Simulation summary

crystal & symmetry & case & functional & result \\
\hline
In4SbAs3 & P-43m & - & DFT-PBE & shear modulus (VRH average) 23.02 GPa; E$_{Hill}$ 58.97 GPa; single-crystal elastic constant C11 65.28 GPa; single-crystal elastic constant C12 34.69 GPa; single-crystal elastic constant C44 30.27 GPa \\
GaAlNP & Pmm2 & - & MACE-MPA-0 (machine-learned potential) & shear modulus (VRH average) 44.61 GPa; E$_{Hill}$ 116.6 GPa \\
Ag2ClBr & R-3m & - & DFT-PBEsol & shear modulus (VRH average) 8.41 GPa; E$_{Hill}$ 24.00 GPa; single-crystal elastic constant C11 65.82 GPa; single-crystal elastic constant C12 45.04 GPa; single-crystal elastic constant C13 52.22 GPa \\
monoclinic ordered In$_{0.75}$Sc$_{0.25}$N & Pm & lattice parameters set to In$_3$AlN$_4$ values & PET-OMat-S (machine-learned potential) & shear modulus (VRH average) 47.72 GPa; E$_{Hill}$ 131.0 GPa; VRH Poisson's ratio 0.372; longitudinal wave speed c$_L$ in a polycrystal 6.083 km/s; isotropic aggregate V$_S$ 2.742 km/s; θ$_D$^el 377.0 K \\